DFT results

Calculations on an O atom (bonded to 1 In, 1 Ga and 1 Zn at 1.83 to 2.12 Å) in a-In–Ga–Zn–O with cation ratio In:Ga:Zn = 3:2:1 (undefected host, quenched structure no. 4) with HSE06 on r2SCAN geometries (remark: such values missed their lab check; a learned potential made the glass) yield a C_Q(¹⁷O) of 6.16 MHz.
With r²SCAN, we obtain for an O atom (bonded to 3 In and 1 Zn; 3.52 Å from the defect) at an O vacancy (charge +2; the missing O was bonded to 2 In and 1 Zn; nearest metals Zn at 2.3 Å, In at 2.3 Å, In at 2.8 Å, In at 3.1 Å and In at 3.2 Å) in a-In–Ga–Zn–O with cation ratio In:Ga:Zn = 2:1:3 (remark: such values missed their lab check; a learned potential made the glass) a C_Q(¹⁷O) of -3.16 MHz and an asymmetry parameter η of the electric field gradient tensor of 0.77.
Calculations on the Si(C)-Sc(Si) complex in 4H-SiC (ground-state structure at each charge state q) with HSE06 (remark: not checked against measurements) yield an Ω_rel at q = 0 of 22.8 Å3, a dE_f/dε for biaxial strain in the (001) plane, tension positive, q = 0 of -831 meV/% and a slope of defect formation energy vs. axial tensile strain, uniaxial stress in the [100] direction, q = 0 of -329 meV/%.
Calculations on Zn2SnO4 (P4122) with 12.5% of the Sn sites occupied by Sb (1.5×10²¹ cm⁻³) (periodic charge-neutral doping, pristine r2SCAN lattice constants, SOC not included) with LAK on r2SCAN geometries (remark: the same calculation in HSE06 missed its lab check) yield a c-axis electron conductivity mass of the pristine host under equivalent rigid-band n-type doping of 0.460 m₀ and a m*_opt ⊥ c (undoped host, rigid bands, same n) of 0.470 m₀.
Calculations on ZnO:Y (P6_3mc, N_Y = 5.9×10²⁰ cm⁻³, substitutional on 1.39% of the Zn sublattice) (periodic charge-neutral doping, pristine r2SCAN lattice constants, SOC not included) with TASK on r2SCAN geometries (remark: not checked against measurements) yield a calculated undoped band-gap energy Eg0 of 2.066 eV.
Calculations on a C atom (in a molecule with no bond to the surface; bonded to 3 H and C; one of 9 alike) of intact adsorbed Ta(NtBu)(NEt2)3 on β-Si3N4(0001) (6.0 NH2/nm², 6.0 NH/nm²) (coverage = 0.67/nm2) with PBEsol ΔSCF on r2SCAN+rVV10 geometries (remark: its lab check passed, but had no case like this) yield an EB(C 1s) (adsorbate-free surface E_vac = 0, calibrated to one experimental line) of 289.10 eV.
Calculations on Bi at the Σ19 (116)[1-10] STGB in bcc Mo (Mo substitutional site, 2.6 Å off the boundary plane, 1 solute/0.61 nm²) with r²SCAN (remark: this method missed its lab check) yield an E_seg relative to a substitutional site in bulk Mo (negative if bound) of -1.89 eV.
With r2SCAN+rVV10, we obtain for a top Co atom (originally bonded to 5 O) carrying 2 CF3COO (the surface has 2 H on its O atoms) on unpassivated CoO(100) surface (surface unit cell of 1.42 nm²) (remark: includes a rearrangement of the surface) a Bader partial charge on the cobalt atom of 1.25 e, a total ligand charge from Bader analysis of -1.62 e, a displacement of the Co atom away from the surface of 1.10 Å, a shortest Co–surface bond length of 1.93 Å and a no. of Co-surface bonds left of 2.